TiCoCu2 (#99) | DFT-LDA | ⟨vF⟩ 2.964 10⁵ m/s
D022 VAl3 (I4/mmm), -2.4% uniaxial strain along [110], other dimensions held | GGA-PBEsol | ⟨vF⟩ 2.179 10⁵ m/s | E_strain 8.607 meV/atom | longitudinal stress in uniaxial tension (+) or compression (−) -8.300 GPa